First-principles data

Task: estimate the PBE+D3(BJ) result for IrTe2 (#164).
Answer: DOS within ~0.2 eV of E_F 0.569 states/eV per atom, average Fermi velocity 6.113 10⁵ m/s and relative energy (pyrite phase = 0) -3.310 meV atom⁻¹

Q: What does DFT (PBEsol) give for Sr2AlTaO6 (#123) (-0.75% biaxial strain in the (110) plane) (remark: doubtful)?
A: The direction-averaged hole mass m_h (harmonic mean) is 1.224 m₀.

Task: estimate the SCAN result for Au2GeS3 (#44).
Answer: DOS within ~0.2 eV of E_F 0.155 states/eV per atom and ΔE relative to Cc 46.52 meV atom⁻¹

Task: estimate the PET-OMAD-S+D3(BJ) (machine-learned potential) result for Ga4TeSeS2 (#156) (remark: without LO-TO splitting).
Answer: highest phonon wavenumber at q = 0 (without LO–TO splitting) 337 cm-1

Q: What does PBE+D3(BJ) give for InGa3Se2S2 (#156) (remark: doubtful)?
A: The average high-frequency dielectric constant is 7.339 and the long-wavelength refractive index n_∞ averaged over polarisation directions is 2.709.

Q: What does DFT (PBE) give for Fe2CuSb (#121)?
A: The net magnetization is 1.20 Bohr magnetons per atom.

Q: What does DFT (PBEsol) give for AgCu2Al3 (#123)?
A: The DOS within ~0.2 eV of E_F is 0.322 states/eV per atom.

Task: estimate the GW (G₀W₀@PBE) result for tetragonal PbTiO3.
Answer: computed E_g (direct) 3.940 eV